Calculated properties

Task: estimate the HSE06 on r²SCAN geometries result for an O atom (bonded to 2 In and 2 Ga at 1.84 to 2.33 Å) in InGaZnO₄ in the amorphous state (defect-free, quenched sample 6) (remark: such values missed their lab check; a learned potential made the glass).
Answer: ¹⁷O quadrupole coupling constant (C_Q) -3.60 MHz